DFT results

At the r2SCAN ΔSCF on r2SCAN+rVV10 geometries level, a C atom (bonded to 3 H and C; one of 3 alike) of intact adsorbed AlEt3 on Ir(111) with one fcc-bound O atom per four top-layer Ir atoms (2×2 periodicity) (0.98 nm⁻² coverage) (remark: its lab check passed, but had no case like this; at best metastable, as a reacted form is lower) shows a core-level C 1s binding energy (from the Fermi level, calibrated to one measured line) of 283.31 eV.
According to r2SCAN ΔSCF on r2SCAN+rVV10 geometries, a C atom (in C11H21O2; bonded to 4 C; one of 2 alike) of reacted 2,2,6,6-tetramethyl-3,5-heptanedione (enol) (turned into C11H21O2 (with H from the slab, on Si)) on Si(100)-(2×1), with one H on each dimer atom (coverage 0.42 per nm²) (remark: its lab check passed, but had no case like this; other products may be lower) has a core-level C 1s binding energy (from the vacuum level of the adsorbate-free surface, calibrated to one measured line) of 289.53 eV.
At the r2SCAN ΔSCF on r2SCAN+rVV10 geometries level, a C atom (in C4H11HfO3; bonded to 3 H and C; one of 2 alike) of the adsorbed product of the step O-Hf(OEt)3* + H2O → O-Hf(OH)(OEt)2* + EtOH (earlier: Hf(OEt)4 monomer binds at O-H and loses OEt as EtOH) on (101) surface of α-cristobalite SiO₂ with a single-silanol density of 4.9 nm⁻² (0.61 nm⁻² coverage) (remark: its lab check passed, but had no case like this; the product may have lower forms) shows a core-level C 1s binding energy (from the vacuum level of the adsorbate-free surface, calibrated to one measured line) of 290.25 eV.
At the r2SCAN ΔSCF on r2SCAN+rVV10 geometries level, a C atom (bonded to 3 H and O; C-O 1.42 Å; one of 3 alike) of intact adsorbed Ti(OMe)4 on clean RuAl(110) surface (1.00 nm⁻² coverage) (remark: its lab check passed, but had no case like this) shows a core-level C 1s binding energy (from the Fermi level, calibrated to one measured line) of 285.92 eV.
At the HSE06 ΔSCF on r2SCAN+rVV10 geometries level, a C atom (bonded to 3 H and C; one of 6 alike) of gaseous tris(acetylacetonato)iridium (Ir(acac)3) (isolated molecular species) (remark: its lab check passed, but lacked some of these elements) shows a core-level C 1s binding energy (from the vacuum level, calibrated to one measured line) of 290.42 eV and a core-level C 1s binding-energy shift (relative to C bonded to 4 H in gaseous CH4) of -0.42 eV.
At the HSE06 ΔSCF on r2SCAN+rVV10 geometries level, a C atom (in C9H21HfO3; bonded to 3 H and C; one of 6 alike) of the adsorbed product of the step O-H* + Hf(OiPr)4 → O-Hf(OiPr)3* + iPrOH on hydroxylated monoclinic HfO2(-111), with 2.3 terminal OH and 2.3 bridging OH per nm² (coverage 0.76 per nm²) (remark: its lab check passed, but had no case like this; the product may have lower forms) shows a core-level C 1s binding energy (from the vacuum level of the adsorbate-free surface, calibrated to one measured line) of 289.94 eV.
At the PBEsol ΔSCF on r2SCAN+rVV10 geometries level, a C atom (in CO; bonded to O, and to 3 W of the surface) of reacted tricarbonyl(2,3-dimethylbutadiene)ruthenium (split into C8H10O2Ru (on W) and CO (on W)) on adsorbate-free W (110) facet (0.88 nm⁻² coverage) (remark: its lab check passed, but had no case like this; other products may be lower) shows a core-level C 1s binding energy (from the Fermi level, calibrated to one measured line) of 285.38 eV.
At the PBEsol ΔSCF on r2SCAN+rVV10 geometries level, a C atom (bonded to H, O and 2 C) of intact adsorbed AlMe2(OiPr) on bare CoSi2(111), ending in a Si-Co-Si trilayer (coverage 0.91 per nm²) (remark: its lab check passed, but had no case like this; at best metastable, as a reacted form is lower) shows a core-level C 1s binding energy (from the Fermi level, calibrated to one measured line) of 286.14 eV.
At the r2SCAN ΔSCF on r2SCAN+rVV10 geometries level, a C atom (bonded to N and 2 C; 3.2 Å above the adsorbate-free surface's top heavy atom) of intact adsorbed benzotriazole on bare NiAl(110) (coverage 1.08 per nm²) (remark: its lab check passed, but had no case like this) shows a core-level C 1s binding energy (from the Fermi level, calibrated to one measured line) of 285.99 eV.
According to RPBE ΔSCF on r2SCAN+rVV10 geometries, a C atom (in C8H20N2Si; bonded to 3 H and C; C-C 1.52 Å; one of 3 alike) of reacted SiH2(NHtBu)2 (split into C8H21N2Si (on Ru) and H (on Ru)) on bare Ru(0001) (coverage 0.63 per nm²) (remark: its lab check passed, but had no case like this; other products may be lower) has a core-level C 1s binding energy (from the Fermi level, calibrated to one measured line) of 284.45 eV.
At the HSE06 ΔSCF on r2SCAN+rVV10 geometries level, a C atom (bonded to 3 H and C; one of 6 alike) of intact adsorbed SiH2(NHtBu)2 on bare α-Al2O3(0001) (coverage 0.73 per nm²) (remark: its lab check passed, but had no case like this; partly dissociated, with a bond stretched by over 18%; a bond of the surface opens) shows a core-level C 1s binding energy (from the vacuum level of the adsorbate-free surface, calibrated to one measured line) of 289.74 eV.
According to r2SCAN ΔSCF on r2SCAN+rVV10 geometries, a C atom (bonded to H, N and C, and to Mo of the surface; one of 2 alike) of intact adsorbed pyrrole on bare Mo(110) (coverage 0.89 per nm²) (remark: its lab check passed, but had no case like this) has a core-level C 1s binding energy (from the Fermi level, calibrated to one measured line) of 284.75 eV.
At the r2SCAN ΔSCF on r2SCAN+rVV10 geometries level, a C atom (bonded to 2 O, and to O of the surface) of intact adsorbed CO2 on bare a-InGaZnO₄ (0.86 nm⁻² coverage) (remark: its lab check passed, but had no case like this; one small patch, and a learned potential made the glass; a bond of the surface opens; less sure, as electrons probably drifted into a level that the hole pulls down) shows a core-level C 1s binding energy (from the vacuum level of the adsorbate-free surface, calibrated to one measured line) of 295.65 eV.
According to PBEsol ΔSCF on r2SCAN+rVV10 geometries, a C atom (bonded to 3 H and Al, and to Al of the surface) of intact adsorbed AlMe2Cl on bare AlN(10-10) (coverage 1.08 per nm²) (remark: its lab check passed, but had no case like this; at best metastable, as a reacted form is lower) has a core-level C 1s binding energy (from the vacuum level of the adsorbate-free surface, calibrated to one measured line) of 289.35 eV.
At the r2SCAN ΔSCF on r2SCAN+rVV10 geometries level, a C atom (bonded to 3 H and Al) of intact adsorbed AlMe3 on bare TiN(100) (coverage 0.86 per nm²) (remark: its lab check passed, but had no case like this; the hole is probably overscreened in this small cell) shows a core-level C 1s binding energy (from the Fermi level, calibrated to one measured line) of 284.39 eV.
At the r2SCAN ΔSCF on r2SCAN+rVV10 geometries level, a C atom (bonded to 2 C and O) of intact adsorbed acetylacetone (enol) on (-111)-oriented monoclinic ZrO₂ after surface hydroxylation (4.5 × 10¹⁴ OH/cm² in bridging sites) (0.75 nm⁻² coverage) (remark: its lab check passed, but had no case like this; at best metastable, as a reacted form is lower; a bond of the surface opens) shows a core-level C 1s binding energy (from the vacuum level of the adsorbate-free surface, calibrated to one measured line) of 291.56 eV.
According to PBEsol ΔSCF on r2SCAN+rVV10 geometries, a C atom (bonded to 3 H and N; one of 2 alike) of intact adsorbed Me2NNH2 on adsorbate-free Cu (111) facet (1.14 nm⁻² coverage) (remark: its lab check passed, but had no case like this; the hole is probably overscreened in this small cell) has a core-level C 1s binding energy (from the Fermi level, calibrated to one measured line) of 286.24 eV.
According to RPBE ΔSCF on r2SCAN+rVV10 geometries, a C atom (bonded to H, N and 2 C; one of 2 alike) of gaseous (di-sec-butylamino)silane (SiH3(NsBu2)) (isolated molecular species) has a core-level C 1s binding energy (from the vacuum level, calibrated to one measured line) of 291.07 eV and a core-level C 1s binding-energy shift (relative to C bonded to 4 H in gaseous CH4) of 0.23 eV.
According to r2SCAN ΔSCF on r2SCAN+rVV10 geometries, a C atom (bonded to O and 2 C, and to Si of the surface) of intact adsorbed hexafluoroacetylacetone (enol) on clean C54-TiSi₂(001) (0.64 nm⁻² coverage) (remark: its lab check passed, but had no case like this; the thin slab distorts; the surface is metastable, as it has a lower form) has a core-level C 1s binding energy (from the Fermi level, calibrated to one measured line) of 286.88 eV.